* GaN (gallium nitride), sodium at the gallium position (NaGa), charge +1, spin 3/2, about C3v symmetry, nucleus: Na with 4 N at 2.22 to 2.23 Å, part of the defect, 2.23 Å from the atom with the most spin: DD-PBE0 on HSE06 geometries (remark: the isotropic part lacks core polarization) a_iso(²³Na) -21.0 MHz, b(²³Na) [A∥ = a + 2b] -1.61 MHz
* c-indium oxide, sodium at the indium position (NaIn), charge -1, spin 1/2, on the In site with 6 O at a mean 2.18 Å, about C1 symmetry, nucleus: Na with 6 O at 2.29 to 2.48 Å, part of the defect, 2.48 Å from the atom with the most spin: r²SCAN on HSE06 geometries (remark: this charge is never the stable one; the isotropic part lacks core polarization) a_iso(²³Na) -4.59 MHz, b(²³Na) [A∥ = a + 2b] 1.24 MHz